At the RPBE level, the (001) surface plane of orthorhombic Ta2Nb5B4C4 [Immm, orthorhombic] shows a H adsorption energy (RPBE) of 0.34 eV. According to RPBE, the (01-12) surface plane of rhombohedral YScSeS [R3m, rhombohedral] has a ΔE_ads of undissociated N2 at the RPBE level of -1.34 eV. According to r2SCAN+rVV10, cubic Cs3TaO4 [P213, cubic] has a ρ of 5.50 g/cm3, an energy above the lowest-energy combination of other phases of 11 meV/atom and a cohesive energy Ec of 5.23 eV atom⁻¹. At the r2SCAN+rVV10 level, trigonal BaScPt3 [P-3m1, trigonal] shows an E_form of -0.90 eV atom⁻¹. At the r²SCAN level, the (100) surface of Zn2NCl [Pna21] shows an ionization potential of 5.85 eV. At the GGA-PBEsol level, the (001) surface plane of orthorhombic TaPt [Pmma, orthorhombic] shows a surface energy σ of 2.26 J/m^2. According to r²SCAN, the (4-21) surface plane of triclinic In14AlSb3As12 [P1, triclinic] has a surface energy σ of 0.55 J/m^2. At the r²SCAN level, cubic ScPd2Cd [Fm-3m, cubic] shows a theoretical band gap Eg of 0.00 eV.